We ran r2SCAN+rVV10 on a tetragonal P4mm PbZr0.5Ti0.5O3(001) ferroelectric capacitor with Ir(001) electrodes under short-circuit boundary conditions (17 cation planes thick, ending in PbO, ordered alloy, fcc Ir strained to fit the film, abrupt single-domain model, planes counted from the interface that the polarization points away from) (remark: not checked against measurements) and found that its out-of-plane polar cation-anion offset in cation plane 1 is 0.57 Å, its out-of-plane polar cation-anion offset in cation plane 2 is 0.34 Å, its out-of-plane polar cation-anion offset in cation plane 3 is 0.49 Å, its out-of-plane polar cation-anion offset in cation plane 4 is 0.36 Å, its out-of-plane polar cation-anion offset in cation plane 5 is 0.49 Å and its out-of-plane polar cation-anion offset in cation plane 6 is 0.37 Å. We ran r2SCAN+rVV10 on the Ru/o-HfO2/Ru stack in short circuit ((111)-oriented Pca2_1 film, (0001)-oriented metal) (6 cation planes thick, hcp Ru strained to fit the film, abrupt single-domain model, polarization counted from cubic fluorite, with 1 O added for each outermost cation at its top interface, polarized away from the top interface, planes counted from the interface that the polarization points away from) (remark: not checked against measurements) and found that its out-of-plane polar cation-anion offset in cation plane 1 is 0.22 Å, its out-of-plane polar cation-anion offset in cation plane 2 is 0.12 Å, its out-of-plane polar cation-anion offset in cation plane 3 is 0.14 Å, its out-of-plane polar cation-anion offset in cation plane 4 is 0.14 Å, its out-of-plane polar cation-anion offset in cation plane 5 is 0.14 Å and its out-of-plane polar cation-anion offset in cation plane 6 is 0.18 Å. We ran r2SCAN+rVV10 on the Ag(111)/Pca2_1-ZrO2(111)/Ag(111) junction in short circuit (N = 6 cation planes, face-centred cubic Ag strained to the film, sharp interfaces, monodomain, P measured from the cubic fluorite phase, planes counted along P) (remark: not checked against measurements; the electrode is strained by up to 6.2%) and found that its out-of-plane polar cation-anion offset in cation plane 1 is 0.14 Å, its out-of-plane polar cation-anion offset in cation plane 2 is 0.15 Å, its out-of-plane polar cation-anion offset in cation plane 3 is 0.15 Å, its out-of-plane polar cation-anion offset in cation plane 4 is 0.15 Å, its out-of-plane polar cation-anion offset in cation plane 5 is 0.14 Å and its out-of-plane polar cation-anion offset in cation plane 6 is 0.16 Å. When a shorted capacitor of tetragonal (P4mm) PbZr0.5Ti0.5O3 (001) between Al(001) electrodes (16 cation planes thick, ending in (Zr,Ti)O2 below and PbO above, ordered alloy, fcc Al strained to fit the film, abrupt single-domain model, polarized toward the top interface, planes counted from the interface that the polarization points away from) is calculated with r2SCAN+rVV10 (remark: not checked against measurements; an electrode reconstructed), the out-of-plane polar cation-anion offset in cation plane 1 is 0.48 Å, the out-of-plane polar cation-anion offset in cation plane 2 is 0.55 Å, the out-of-plane polar cation-anion offset in cation plane 3 is 0.40 Å, the out-of-plane polar cation-anion offset in cation plane 4 is 0.54 Å, the out-of-plane polar cation-anion offset in cation plane 5 is 0.39 Å and the out-of-plane polar cation-anion offset in cation plane 6 is 0.54 Å.